Calculated properties

| compound | system | functional | remark | Br 3d5/2 core-level binding energy (CLBE, from the surface's pre-adsorption vacuum level, aligned to one measured peak) [eV] |
|---|---|---|---|---|
| hydroxylated monoclinic HfO2(001) surface (7.6 bridging OH/nm²) | Br atom (bonded to Hf of the surface; accepting 3 H bonds from O) of reacted HBr (split into Br (on Hf) and H (on O)), 0.95 nm⁻² coverage | PBEsol ΔSCF on r2SCAN+rVV10 geometries | its lab check passed, but had no case like this; other products may be lower | 73.57 |
| (101) surface of α-cristobalite SiO2 with a single-silanol density of 4.9 nm⁻² | Br atom (bonded to Ta; Br-Ta 2.48 Å; one of 4 alike) of intact adsorbed TaBr5, 0.61 nm⁻² coverage | r2SCAN ΔSCF on r2SCAN+rVV10 geometries | its lab check passed, but had no case like this | 74.64 |